Compound, Functional, Result
P4₂/nmc ZrO₂(001)/Pmc2₁ ScAlN₂(010) [wurtzite (10-10)] stack, r2SCAN+rVV10 with HSE06 band edges, barrier height for holes going from the film to the substrate -2.46 eV; barrier height for electrons going from the substrate to the film -0.975 eV
"Pm-3m CsBr(110) on F-43m TaRuSb(110), fit 2", r2SCAN+rVV10, work of separation W_sep 0.548 J/m²; smallest cross-interface atomic separation 2.76 Å; interfacial dipole -2.26 eV
Fm3̄m LaMg₃(111)/Fm3̄m TiC(100), r2SCAN+rVV10, work of separation W_sep 1.98 J/m²; smallest cross-interface atomic separation 2.07 Å; work function of the film minus that of the substrate -1.26 eV
R-3m Pt3Te4(0001) on Fm-3m VN(100), r2SCAN+rVV10, work of separation W_sep 0.851 J/m²; smallest cross-interface atomic separation 2.87 Å; work function of the film minus that of the substrate 1.04 eV